Calculated properties

[r2SCAN] IrPdSi2 (#31), (001) biaxial strain, ε = -3%: lattice parameter a = 3.404 Å, unit cell dimension b = 5.284 Å, c-axis lattice parameter = 6.232 Å, density ρ = 10.51 g/cm^3, average nearest-neighbor distance = 2.386 Å, minimum first-shell distance around Ir = 2.404 Å
[PBE] Lu3NiGa10 (#8): lattice parameter a = 15.55 Å, unit cell dimension b = 4.169 Å, c-axis lattice parameter = 9.871 Å, conventional unit cell angle β = 127.0 deg
[PBE] Ni2In2Bi (P3m1): lattice parameter a = 4.428 Å, c-axis lattice parameter = 11.83 Å, density ρ = 9.192 g/cm^3, average nearest-neighbor distance = 2.692 Å
[PBEsol] Cu3TaAs2I2 (#35), at 6 GPa: lattice parameter a = 7.945 Å, unit cell dimension b = 7.650 Å, c-axis lattice parameter = 5.526 Å, density ρ = 7.665 g/cm^3, average nearest-neighbor distance = 2.411 Å, minimum first-shell distance around As = 2.337 Å
[PBE] HfVWN3 (P3m1), at 4.5 GPa (remark: doubtful: the cell's symmetry or starting geometry may have kept it from a lower structure): lattice parameter a = 3.040 Å, c-axis lattice parameter = 7.576 Å, density ρ = 12.47 g/cm^3, average nearest-neighbor distance = 2.138 Å, W-site bond length averaged over the 6 nearest neighbours = 2.178 Å
[LDA] MnFe3 (#12): lattice parameter a = 7.954 Å, unit cell dimension b = 2.396 Å, c-axis lattice parameter = 4.151 Å, density ρ = 9.485 g/cm^3, average nearest-neighbor distance = 2.392 Å, conventional unit cell angle β = 100.0 deg
[PBEsol] defect chalcopyrite CdAl2Se4, (001) biaxial strain, ε = +1.6%: lattice parameter a = 5.835 Å, c-axis lattice parameter = 10.53 Å, density ρ = 4.467 g/cm^3, average nearest-neighbor distance = 2.442 Å, minimum first-shell distance around Se = 2.407 Å, largest Se–ligand distance in the first coordination shell = 2.652 Å; vs experiment: unstrained CdAl2Se4 (defect chalcopyrite, I-4): a = 5.747, c = 10.68 Å (298 K), density 4.54 g/cm³
[PBE] NaScSn2O6 (#121): lattice parameter a = 5.540 Å, c-axis lattice parameter = 8.129 Å, density ρ = 5.344 g/cm^3, average nearest-neighbor distance = 2.132 Å